First-principles data

Calculations on α-NaAlO2 (under biaxial strain of +2.4% in the (0001) plane, other dimensions fixed) with GLLB-SC yield a mean electron mass of 0.44 electron masses. With r²SCAN+rVV10, we obtain for W3MoTe8 (space group P-6m2, hexagonal) a mean electron mass of 0.46 electron masses. Calculations on Hf3Si3N8 (space group R3, rhombohedral) with revPBE yield a mean electron mass of 1.00 electron masses. With DFT-PBEsol, we obtain for Zn2SSe (space group P3m1) (-2.4% biaxial strain in the (0001) plane) a mean electron mass of 0.14 electron masses. Calculations on SrCaTi2O6 (space group P4mm, tetragonal) (lattice fixed to that of SrPbTi2O6) with DFT-PBEsol (remark: doubtful) yield a mean electron mass of 0.62 electron masses. With DFT-PBEsol, we obtain for CaZnGe2O6 (space group P4/mmm, tetragonal) a mean electron mass of 0.43 electron masses. With DFT-PBE, we obtain for NbS2Cl2 (space group C2/m) (-2.4% uniaxial strain along [001]) (remark: doubtful) a mean electron mass of 1.00 electron masses. Experiment gives unstrained BaTiO3 (P4mm) an electron mass of 6.5 m_e. With DFT-PBEsol, we obtain for orthorhombic perovskite BaTiO3 (-0.75% (010) biaxial strain) a mean electron mass of 0.66 electron masses. When unstrained WO3 (P21/c) is measured, the electron mass is 0.9 m_e (298 K, approximate value). Calculations on h-WO3 (space group P6/mmm, hexagonal) (uniaxial [11-20] strain of +0.5%) with DFT-PBE yield a mean electron mass of 0.26 electron masses. Calculations on Mg6ZnS7 (space group R-3m, rhombohedral) (uniaxial [0001] strain of -1.5%) with DFT-PBE yield a mean electron mass of 0.41 electron masses. With DFT (r2SCAN), we obtain for Ge3N4 (space group I-43d, cubic) a mean electron mass of 0.22 electron masses. Calculations on MgSn3O4 (space group P4mm, tetragonal) (at 1 GPa) with rev-vdW-DF2 yield a mean electron mass of 0.44 electron masses. Calculations on Sn2Ge2SSe3 (space group Pm, monoclinic) (+0.8% (001) biaxial strain) with rev-vdW-DF2 (remark: doubtful: the k-points may have missed a band edge, or a crossing of bands) yield a mean electron mass of 0.25 electron masses. Calculations on ScBiAl2O6 (space group R3, rhombohedral) with RPBE yield a mean electron mass of 0.65 electron masses. With DFT-PBE, we obtain for MgCl2 (space group P42/mnm, tetragonal) (under biaxial strain of +2% in the (001) plane, other dimensions fixed) a mean electron mass of 0.38 electron masses. Measurements on CdF2 (Fm-3m) find an electron mass of 0.4 m_e. With GLLB-SC, we obtain for CdF2 (space group Pbcn, orthorhombic) a mean electron mass of 0.52 electron masses.